Computed values

Task: estimate the r2SCAN result for an O atom (bonded to 2 In and 2 Ga; 3.67 Å from the defect) at an O vacancy holding one H (charge +1; as H on metal; the missing O was bonded to 3 In and 1 Zn; nearest metals Zn at 1.9 Å, In at 2.0 Å, In at 2.4 Å, In at 2.4 Å and Ga at 3.5 Å) in InGaZnO$_{4}$ in the amorphous state (remark: such values missed their lab check; a learned potential made the glass).
Answer: quadrupole coupling C_Q of ¹⁷O -2.02 MHz and field-gradient asymmetry η 0.41